| crystal | symmetry | system | functional | remark | result |
|---|---|---|---|---|---|
| Cs4Na2Li2TeSe3 | Fmm2 | at 6 GPa | PET-OMat-S (machine-learned potential) | without LO-TO splitting | highest zone-center phonon frequency 341 cm⁻¹ |
| Mg2AuGaSe4 | I-42m | - | MS1 | - | volume 25.4 Å³ per atom |